DFT results

* perovskite CaTiO₃:Zr (6 Zr_Ti per 8 f.u.), one quasi-random cell, stress-free, space group P21, pseudocubic axes a ≤ b ≤ c: GGA-PBEsol (remark: the same calculation in r2SCAN+rVV10 missed its lab check; the cell is polar, so this may be a frozen ferroelectric's response) a-axis soft-mode frequency 123 cm-1, soft-mode frequency along the b axis 118 cm-1, ω_soft (E ∥ c) 70 cm-1, Δε_soft/ε_ion along a 0.17, fractional soft-mode contribution to ε_ion along b 0.21, soft-mode fraction of the ionic dielectric constant along c 0.16
* perovskite SrTiO₃:Ba (1 Ba_Sr per 4 f.u.), (001) film clamped to the lattice of SrRuO3, space group Pm, pseudocubic axes a ≤ b: GGA-PBEsol (remark: the same calculation in r2SCAN+rVV10 missed its lab check; for one orientation of the dopants; the cell is polar, so this may be a frozen ferroelectric's response; r2SCAN+rVV10 missed a lab check of how strain shifts anatase's soft mode; omits the quantum motion that keeps real SrTiO3 non-polar) a-axis soft-mode frequency 34 cm-1, soft-mode frequency along the b axis 34 cm-1, ω_soft (E ∥ c) 62 cm-1, Δε_soft/ε_ion along a 0.19, fractional soft-mode contribution to ε_ion along b 0.19, soft-mode fraction of the ionic dielectric constant along c 0.13
* rutile TiO₂ with 2 W_Ti + 1 V_Ti per 8 f.u., lowest arrangement found, stress-free, space group C2/m, the ideal rutile cell's axes a ≤ b: r2SCAN+rVV10 (remark: this method missed its lab check; its symmetry isn't settled; undoped rutile TiO2 comes out much too soft) a-axis soft-mode frequency 3 cm-1, soft-mode frequency along the b axis 3 cm-1, ω_soft (E ∥ c) 286 cm-1, Δε_soft/ε_ion along a 0.59, fractional soft-mode contribution to ε_ion along b 0.59, soft-mode fraction of the ionic dielectric constant along c 0.74
* (V + N)-doped rutile TiO₂ (8-f.u. cell, 2 Ti replaced with V, 2 O replaced with N), lowest arrangement found, stress-free, space group P1, the ideal rutile cell's axes a ≤ b: r2SCAN+rVV10 (remark: this method missed its lab check; the cell is polar, so this may be a frozen ferroelectric's response; undoped rutile TiO2 comes out much too soft) a-axis soft-mode frequency 90 cm-1, soft-mode frequency along the b axis 80 cm-1, ω_soft (E ∥ c) 80 cm-1, Δε_soft/ε_ion along a 0.12, fractional soft-mode contribution to ε_ion along b 0.15, soft-mode fraction of the ionic dielectric constant along c 0.12
* perovskite CaTiO3 with 2 Y for Ca and 2 Al for Ti in 8 formula units, one quasi-random cell, stress-free, space group P1, pseudocubic axes a ≤ b ≤ c: LDA (remark: the same calculation in r2SCAN+rVV10 missed its lab check; the perovskite cell's tilts and polarity may come from its cation order; the cell is polar, so this may be a frozen ferroelectric's response) a-axis soft-mode frequency 125 cm-1, soft-mode frequency along the b axis 190 cm-1, ω_soft (E ∥ c) 131 cm-1, Δε_soft/ε_ion along a 0.15, fractional soft-mode contribution to ε_ion along b 0.10, soft-mode fraction of the ionic dielectric constant along c 0.14
* Lu-doped anatase TiO₂ with 2 Lu substituting for Ti and 1 oxygen vacancy per 8 formula units, lowest arrangement found, stress-free, space group P1, the ideal anatase cell's axes a ≤ b: LDA (remark: the same calculation in r2SCAN+rVV10 missed its lab check; the anatase cell is probably only metastable; the anatase cell is partly reconstructed) a-axis soft-mode frequency 532 cm-1, soft-mode frequency along the b axis 125 cm-1, ω_soft (E ∥ c) 275 cm-1, Δε_soft/ε_ion along a 0.15, fractional soft-mode contribution to ε_ion along b 0.15, soft-mode fraction of the ionic dielectric constant along c 0.07
* rutile TiO2 with 2 B for Ti and 1 O vacancy in 16 formula units, lowest arrangement found, stress-free, space group P1, the ideal rutile cell's axes a ≤ b: LDA (remark: the same calculation in r2SCAN+rVV10 missed its lab check; the cell is polar, so this may be a frozen ferroelectric's response; undoped rutile TiO2 comes out much too soft) a-axis soft-mode frequency 179 cm-1, soft-mode frequency along the b axis 86 cm-1, ω_soft (E ∥ c) 139 cm-1, Δε_soft/ε_ion along a 0.15, fractional soft-mode contribution to ε_ion along b 0.14, soft-mode fraction of the ionic dielectric constant along c 0.19
* anatase TiO2 with 2 Ga for Ti and 2 interstitial Li in 8 formula units, lowest arrangement found, stress-free, space group P-1, the ideal anatase cell's axes a ≤ b: LDA (remark: the same calculation in r2SCAN+rVV10 missed its lab check) a-axis soft-mode frequency 129 cm-1, soft-mode frequency along the b axis 202 cm-1, ω_soft (E ∥ c) 353 cm-1, Δε_soft/ε_ion along a 0.46, fractional soft-mode contribution to ε_ion along b 0.30, soft-mode fraction of the ionic dielectric constant along c 0.10